First-principles data

the cleavage of the Si–N bond of the silicon nitride cluster model Si(NH2)2(OH)-NHSiH3 by HF in aqueous solution (2 extra explicit H2O, [etchant] = 1 M, associative pathway) was studied in ωB97M-V/SMD//B3LYP-D4 (remark: this method missed its lab check), where its electronic energy of the sixth intermediate relative to the separated reactants (adduct) equals -107.3 kJ/mol, its electronic energy of the seventh transition state relative to the separated reactants (Si-N breaks) equals -94.1 kJ/mol and its electronic energy of the product complex relative to the separated reactants equals -146.8 kJ/mol.